Task: estimate the GLLB-SC result for Al3N2As (Cmc21) (+1.5% biaxial strain in the (001) plane).
Answer: reciprocal of the direction-averaged inverse hole effective mass 1.085 m0

Task: estimate the BLYP result for tetragonal Ti<sub>2</sub>RuNiBi<sub>2</sub> intermetallic (#122).
Answer: reciprocal of the direction-averaged inverse hole effective mass 0.701 m0